Simulation summary

Ti on the Si site at the (011) twin boundary in C54 TiSi2, one antisite atom per 1.13 nm², with a the shortest axis and c the longest / DFT (PBEsol) (remark: not checked against measurements; the fracture surfaces are metastable) / Rice-Wang change in cleavage energy per antisite atom, negative when the antisite atom embrittles, with the atom at its minimum-energy site on either fracture surface: -0.91 eV
Si substituting for Co at the coincidence interface of Si-terminated CoSi2(111) with bcc Ta(110), one antisite atom per 1.22 nm², matched at 5:8 surface cells, rotated by 24.7°, Ta strained by 0.5% and -1.5% / RPBE (remark: the same calculation in r2SCAN missed its lab check; an idealized interface, with no sites tried inside the Ta; the conductor would break within itself first) / antisite-induced change in work of separation (Rice–Wang, per atom, antisite on the Ta fracture surface, negative if embrittling): -0.75 eV
Si substituting for Co at the coincidence interface of Si-terminated CoSi2(111) with Ru(0001), one antisite atom per 0.86 nm², matched at 7:13 surface cells, rotated by 5.2°, Ru strained by 2% and 2% / DFT (PBEsol) (remark: the same calculation in r2SCAN missed its lab check; an idealized interface, with no sites tried inside the Ru; the conductor would break within itself first) / ΔW_sep per antisite (Rice–Wang), antisite on the CoSi2 fracture surface, negative if embrittling: -0.25 eV
Ni on the Si site at the (111) twin boundary in MnP-type NiSi, a single antisite in a boundary cell of area 1.14 nm² / RPBE (remark: not checked against measurements; a lower, rearranged form isn't counted; the cut leaves faces that lie above the crystal's plain ones) / antisite-induced change in the ideal work of separation, per antisite atom, in the Rice-Wang model (negative if cohesion is weakened), without migration of the antisite atom to another surface site: 0.37 eV
Al substituting for Cu at the coincidence interface of Al-terminated θ-CuAl2(001) with O-terminated α-quartz SiO2(0001), 1 antisite/1.08 nm², 3:5 surface-cell match, twist angle 15°, strain in SiO2 of 3.5% and -0.4% / DFT (PBEsol) (remark: the same calculation in r2SCAN missed its lab check; an idealized interface, with no sites tried inside the SiO2; the partner has distorted; the conductor would break within itself first; the fracture surfaces are metastable; the bare oxygen-rich face may have a lower form) / ΔW_sep per antisite (Rice–Wang), antisite on the CuAl2 fracture surface, negative if embrittling: 0.17 eV
Al substituting for Sc at the coincidence interface of Al3Sc(111) with Si-terminated 3C-SiC(111), 1 antisite/1.16 nm², 4:13 surface-cell match, twist angle 13.9°, strain in SiC of 4.1% and 4.1% / r2SCAN meta-GGA (remark: this method missed its lab check; an idealized interface, with no sites tried inside the SiC; the conductor would break within itself first; includes a transfer of charge that parted faces wouldn't have) / ΔW_sep per antisite (Rice–Wang), antisite on the SiC fracture surface, negative if embrittling: -0.02 eV / areal change in work of separation, antisite atom on the SiC fracture surface: 0.00 J m⁻²
Mo substituting for Si at the coincidence interface of tetragonal MoSi2(110) with β-Si3N4(0001), one antisite atom per 0.53 nm², matched at 3:1 surface cells, rotated by 29.9°, Si3N4 strained by 3.1% and 2.8% / RPBE (remark: the same calculation in r2SCAN missed its lab check; an idealized interface, with no sites tried inside the Si3N4; the fracture surfaces are metastable; includes a transfer of charge that parted faces wouldn't have) / ΔW_sep per antisite (Rice–Wang), antisite on the Si3N4 fracture surface, negative if embrittling: 2.35 eV
Co substituting for Si at the coincidence interface of Si-terminated CoSi2(111) with two sheets of graphene, antisite areal density 1/(1.10 nm²), 3-to-7 surface-cell match at 10.9° rotation, graphene strained 0.1% and 0.1% to fit / r²SCAN+rVV10 (remark: the same calculation in r2SCAN missed its lab check; an idealized interface, with no sites tried inside the graphene) / ΔW_sep per antisite (Rice–Wang), antisite on the CoSi2 fracture surface, negative if embrittling: -0.03 eV / areal change in work of separation, antisite atom on the CoSi2 fracture surface: 0.00 J m⁻²
Si substituting for Mo at the coincidence interface of tetragonal MoSi2(110) with bcc Ta(110), one antisite atom per 1.06 nm², matched at 3:7 surface cells, rotated by 24.7°, Ta strained by 1.4% and -3.1% / r2SCAN meta-GGA (remark: this method missed its lab check; an idealized interface, with no sites tried inside the Ta; the conductor would break within itself first) / ΔW_sep per antisite (Rice–Wang), antisite on the MoSi2 fracture surface, negative if embrittling: -1.42 eV / areal change in work of separation, antisite atom on the MoSi2 fracture surface: -0.21 J m⁻²
Mo substituting for Si at the coincidence interface of tetragonal MoSi2(110) with Ti(0001), one antisite atom per 0.71 nm², matched at 4:9 surface cells, rotated by 0.1°, Ti strained by 2.8% and 2.5% / RPBE (remark: the same calculation in r2SCAN missed its lab check; an idealized interface, with no sites tried inside the Ti; a lower, rearranged form isn't counted; the conductor would break within itself first) / ΔW_sep per antisite (Rice–Wang), antisite on the MoSi2 fracture surface, negative if embrittling: -0.74 eV
Co substituting for Si at the coincidence interface of B20 CoSi(001) with N-terminated TiN(111), one antisite atom per 1.15 nm², matched at 6:15 surface cells, rotated by 0°, TiN strained by 1.5% and -2.4% / RPBE (remark: the same calculation in r2SCAN missed its lab check; an idealized interface, with no sites tried inside the TiN; the host has moments that may be an artifact; the interface was relaxed in a higher electronic state) / ΔW_sep per antisite (Rice–Wang), antisite on the CoSi fracture surface, negative if embrittling: 0.55 eV
Ru substituting for Al at the Σ3 (111)[1-10] symmetric tilt grain boundary in CsCl-type RuAl, one antisite atom per 0.62 nm² / DFT (PBEsol) (remark: not checked against measurements; the fracture surfaces are metastable) / antisite-induced change in the ideal work of separation, per antisite atom, in the Rice-Wang model (negative if cohesion is weakened), without migration of the antisite atom to another surface site: 0.27 eV